According to ωB97M-V/SMD//B3LYP-D4, the wet-etch reaction in which aqueous F⁻ breaks the Si-Si bond of silicon modeled as a Si(SiH3)2(OH)-SiH3 cluster (2 added explicit waters, c(etchant) = 1 mol/L, along the associative path) (remark: this method missed its lab check) has an electronic energy of the product complex relative to the separated reactants of -116.4 kJ/mol. According to ωB97M-V/SMD//B3LYP-D4, the acid-hydrolytic rupture of the Si–N linkage of Si(NH2)2(OH)-NHSiH3 (a molecular model of silicon nitride) by H3O⁺ in aqueous media (no further explicit waters, etchant at 1 mol/L, associative path) (remark: this method missed its lab check; with so few waters the separated reactants lie too high, so the etchant seems too reactive) has an electronic energy of the product complex relative to the separated reactants of -153.2 kJ/mol. At the ωB97M-V/SMD//B3LYP-D4 level, the aqueous cleavage of the Si-N bond of SiCl(OH)2-NHSiH3 (a cluster model of nitride with leftover Cl) by acid hydrolysis with H3O⁺ (3 added explicit waters, c(etchant) = 1 mol/L, along the associative path) (remark: this method missed its lab check) shows an electronic energy of the product complex relative to the separated reactants of -102.0 kJ/mol. At the ωB97M-V/SMD//B3LYP-D4 level, Si–C scission (cluster: Si(OSiH3)3-CH3, model for: low-k OSG, etchant: aq. NH2O⁻) (3 added explicit waters, c(etchant) = 1 mol/L, along the associative path) (remark: this method missed its lab check) shows an electronic energy of the product complex relative to the separated reactants of -164.9 kJ/mol. At the ωB97M-V/SMD//B3LYP-D4 level, Si-Si scission by HF2⁻(aq) (Si model cluster: SiH2(OH)-SiH2OH) (3 added explicit waters, c(etchant) = 1 mol/L, along the associative path) (remark: this method missed its lab check) shows an electronic energy of the product complex relative to the separated reactants of -199.0 kJ/mol. At the ωB97M-V/SMD//B3LYP-D4 level, the breaking in water of the silicon–oxygen bond of SiF3-OSi(OH)3, a cluster mimicking SiO2, by NH2OH binding through its own oxygen (3 added explicit waters, c(etchant) = 1 mol/L, along the associative path) (remark: this method missed its lab check) shows an electronic energy of the product complex relative to the separated reactants of -90.5 kJ/mol. At the ωB97M-V/SMD//B3LYP-D4 level, Si-N bond breaking by HF2⁻ (aqueous, SiO_xN_y cluster model Si(OSiH3)3-NHSiH3) (3 added explicit waters, c(etchant) = 1 mol/L, along the associative path) (remark: this method missed its lab check) shows an electronic energy of the product complex relative to the separated reactants of -104.8 kJ/mol. At the ωB97M-V/SMD//B3LYP-D4 level, the aqueous cleavage of the Hf-O bond of Hf(OH)3-OTi(OH)3 (a cluster model of doped or mixed HfO2) by H2O2 (keeping its O-O bond) (explicit solvation by 3 further H2O, 1 mol dm⁻³ etchant, mechanism in which the metal first coordinates the new ligand) (remark: this method missed its lab check; includes the metal's uptake of water; the metal may hold too few waters; forms with a further bridge, which can be much lower, were left out) shows an electronic energy of the product complex relative to the separated reactants of -85.1 kJ/mol.